First-principles data

monoclinic As2Se3 (diarsenic triselenide) (space group C2/m), Ir_{As}, Wyckoff letter i, multiplicity 4, bonded to 6 Se, mean bond length 2.68 Å by r2SCAN+rVV10 (remark: this charge state isn't settled) -> d_min(Ir–Se), q = -2 2.47 Å, displacement of Ir from the lattice site in charge state -2 0.24 Å
hydroxylated α-cristobalite SiO2(101) (single silanols, 4.9 OH/nm²), surface O atom (bonded to Si, and to Hf of the adsorbate; 0.3 Å below the adsorbate-free surface's top heavy atom) beside the adsorbed product of the step O-HfCl3* + H → O-HfCl2* + HCl (earlier: HfCl4 binds at O-H and loses Cl as HCl), coverage 0.61 × 10¹⁴ cm⁻² by r2SCAN+rVV10 (remark: the product may have lower forms) -> bonded O–Si distance 1.61 Å, substrate–adsorbate bond distance d(O–Hf) 1.94 Å
V_Ge near the interface of HfO2 over SiO2 on Si0.75Ge0.25(001) biaxially strained to Si, depth 4.5 Å into Si0.75Ge0.25 from interface 4 (bottom Si0.75Ge0.25(001)/SiO2 interface), bonded to 1 Ge and 3 Si by HISS (remark: one site in one model; a nearby site is lower; a lower state of another sort isn't counted; not converged with the cell's size; the same calculation in HSE06 missed its lab check) -> effective Hubbard correlation energy U of the defect at charge +1 0.67 eV, effective Hubbard correlation energy U of the defect at charge 0 0.23 eV, effective Hubbard correlation energy U of the defect at charge -1 0.28 eV
amorphous HfO2 surface with 6.7 nm⁻² OH, modified by OH→Br replacement at 3.3 nm⁻², recoil ejection of Br from the surface, PKA: Br with 2 Br–Hf bonds to the surface, depth from topmost atom: 2.00 Å, E_PKA = 6.526 eV, direction: outward normal, cell: 1.19 nm², temperature: 0 K, one trajectory by r2SCAN molecular dynamics (remark: a learned potential made the glass) -> increase in potential energy at t = 13.3 fs 0.68 eV, increase in potential energy at t = 26.8 fs 1.63 eV, increase in potential energy at t = 43.3 fs 2.56 eV, increase in potential energy at t = 59.8 fs 3.23 eV, increase in potential energy at t = 79.3 fs 3.80 eV, increase in potential energy at t = 100.3 fs 4.22 eV
amorphous In-Ga-O with In:Ga = 1:1, O atom (bonded to 2 In and 1 Ga; 3.28 Å from the defect) at an O vacancy holding one H (charge +1; as H on metal; the missing O was bonded to 1 In and 2 Ga; nearest metals Ga at 1.9 Å, In at 2.2 Å, Ga at 2.4 Å, Ga at 2.9 Å and Ga at 3.5 Å) by HSE06 on r2SCAN geometries (remark: such values missed their lab check; a learned potential made the glass) -> ¹⁷O QCC (C_Q) 4.52 MHz
amorphous In-Ga-Zn oxide (In:Ga:Zn = 2:1:3), Zn atom (neighbours O at 1.99, 2.01 and 2.06 Å; H at 1.56 Å; nearest metal Zn at 3.03 Å; 1.56 Å from the defect) at an O vacancy holding two H (charge 0; as two H on metals; the missing O was bonded to 3 In and 1 Zn; nearest metals In at 2.0 Å, In at 2.1 Å, Zn at 2.5 Å, In at 2.6 Å and Zn at 3.2 Å) by HSE06 ΔSCF on r2SCAN geometries (remark: not checked against measurements; a learned potential made the glass) -> Zn 2p core-level shift (CLS) from the mean Zn binding energy in the pristine film -0.22 eV
amorphous Ga-Zn-O with Ga:Zn = 5:1, O atom (bonded to 2 Ga and 1 Zn; 2.76 Å from the defect) at interstitial H (charge -1; as a hydroxyl; nearest metals Ga at 2.4 Å, Ga at 2.5 Å, Ga at 2.6 Å, Ga at 2.6 Å and Ga at 2.9 Å) by HSE06 on r2SCAN geometries (remark: such values missed their lab check; a learned potential made the glass; metals trap two of the electrons; includes a lasting rearrangement of the glass) -> ¹⁷O QCC (C_Q) -3.77 MHz
(0001)-oriented α-Al2O3 with its surface hydroxylated to 15.3 bridging OH per nm², C atom (in a molecule with no bond to the surface; bonded to 3 H and C; one of 2 alike) of intact adsorbed Ru(EtCp)2, coverage 0.73 × 10¹⁴ cm⁻² by PBEsol ΔSCF on r2SCAN+rVV10 geometries (remark: its lab check passed, but had no case like this) -> BE(C 1s) relative to E_vac of the surface prior to adsorption (single-line experimental calibration) 289.28 eV
amorphous indium gallium zinc oxide (In:Ga:Zn = 2:1:1 in atomic ratio) with interstitial hydrogen, simulation cell of 171 atoms, sample ID 7, Fermi level at the conduction band bottom, energies vs. ½H2 by DD-PBE0 (remark: a learned potential made the glass; the activation energy is too high, to judge by measurements) -> combined formation (lowest) and long-range migration energy, E_f + Eb, in the +1 charge state 0.33 eV
wurtzite AlN (space group P63mc), Tc on Al's site, charge +2, spin 1, about C3v symmetry, nucleus: Al with 4 N at 1.86 to 1.97 Å, 3.07 Å from the atom with the most spin, mean of 3 alike by HSE (remark: the isotropic part lacks core polarization) -> principal ²⁷Al hyperfine coupling of smallest magnitude 10.1 MHz, intermediate-magnitude principal value of the ²⁷Al hyperfine tensor 10.5 MHz, aluminum-27 A-tensor principal value with the largest magnitude 14.8 MHz
wurtzite GaN co-doped with Be (4.17% of cation sites) and Si (4.17% of cation sites), zero external stress, random alloy modelled by one Ga44Be2Si2N48 SQS by r2SCAN+rVV10 -> volume per cation site 22.10 Å³, c/a 1.629, u_avg (wurtzite internal parameter) 0.3767
SiH3OC(CH3)(CHC(CH3)(O))* → acac* + SiH3* on Ru(10-11), acac: acetylacetonate by harmonic transition-state theory on RPBE//rev-vdW-DF2 (remark: the path may rise further; it probably has a faster way to split; only an estimate, as no saddle converged) -> log10 of the site-normalized backward rate constant in s⁻¹ at unit coverages, 300 °C -6.9, reactive sticking coefficient at 300 °C (log10) -5.2
hydroxylated (0001) slab of hexagonal La2O3 (OH coverage: 10.0 nm⁻²), N atom (in C6H16N2Zr; bonded to 2 C and Zr; accepting an H bond from O; one of 2 alike) of the adsorbed product of the step O-H* + O-Zr(NEtMe)3* → (O)2Zr(NEtMe)2* + HNEtMe (earlier: Zr(NEtMe)4 binds at O-H and loses NEtMe as HNEtMe), coverage 0.83 × 10¹⁴ cm⁻² by r2SCAN on r2SCAN+rVV10 geometries (remark: one of several forms of this termination; the surface is metastable, as it has a lower form; the product may have lower forms; a little less sure, as it converged slowly) -> Bader charge on core-ionised N, counting the hole's positive charge -1.21 e, Bader electrons gained by the adsorbate upon core-hole creation (overestimates the charge transfer) 0.20
zinc-blende gallium monoarsenide, Zn_{Ga}-V_{Ga} associate, total spin moment of 2 μB in the 0 charge state and 1 μB in the -1 charge state by DD-r2SCAN (remark: the same atoms are lower as another defect; it has rearranged away from the named sites) -> E(-1/0) - E_VBM 0.46 eV, E_CBM - E(-1/0) 0.89 eV
the gas-phase oxidative addition Pt(CH2CHCH2)2 + CH4 → PtH(CH2CHCH2)2(CH3) by ωB97M-V//ωB97X-D3(BJ) (remark: this method missed its lab check on activation energies) -> Δ‡H at 298 K (singlet PES, referenced to separated reactants) 180.0 kJ mol⁻¹
the reaction Ti(N(CH3)2)2Cl2* → Ti(N(CH3)2)2Cl* + Cl* on Al-terminated Al3Ti(110) precovered with 8.6 C per nm², 1.4 nm² cell by rev-vdW-DF2 (remark: this method missed its lab check on clean surfaces' barriers; the surface itself rearranges; the layer rearranges into a lower form than its reference; it may split as it lands; the layer has a lower arrangement that the search missed; the barrier may be too high, as the path starts above the reactants' lowest state; counts from the reactant's rearranged layer; may include a further rebuilding of the surface; the barrier may be too low, as DFT didn't follow the whole path) -> ETS − EIS, with the adsorbed reactant as initial state 0.54 eV